Calculated properties

LAK on r2SCAN geometries run on amorphous InGaZnO4, O atom (bonded to 2 In and 1 Ga; 3.29 Å from the defect) at an O vacancy holding one H (charge +1; as H on metal; the missing O was bonded to 2 In and 1 Zn; nearest metals In at 2.0 Å, In at 2.2 Å, Zn at 2.6 Å, Ga at 3.4 Å and Ga at 3.6 Å) (remark: such values missed their lab check; a learned potential made the glass; includes a lasting rearrangement of the glass) finished: ¹⁷O quadrupolar coupling constant C_Q = 3.43 MHz
transition-state theory on rev-vdW-DF2//r2SCAN+rVV10 run on amorphous SiO2 with 4.1 OH/nm², reaction O-H* + HfCl4 → O-HfCl3* + HCl at a full inhibitor layer of trimethoxy(propyl)silane (bound by Si(nPr)(OMe)3 + H* → SiC5H13O2* + CH4O; 2.8 per nm²), 1.45 nm² surface unit cell, gas-phase pressure of 10 Pa (remark: not checked against measurements; an unconfirmed saddle; one patch of a glass that a learned potential made; the separated products may be too high; the slab has a lower form; with estimated vibrations) finished: log₁₀ of the net reaction rate per surface site (s⁻¹) at 150 °C, side reactions ignored = -7.1, log₁₀ of the net reaction rate per surface site (s⁻¹) at 250 °C, side reactions ignored = -6.0, log₁₀ of the net reaction rate per surface site (s⁻¹) at 350 °C, side reactions ignored = -5.3